Calculated properties

BaCaFeNbO6 in F-43m, no. 216, same cell size and shape as SrCaFeNbO6 by revPBE -> net magnetic moment μ 0.10 μB per atom
C40 tantalum disilicide by DFT (PBE) (remark: doubtful: it includes the strain energy of another functional's geometry) -> relative energy vs. the P6222 polymorph -0.01 meV/atom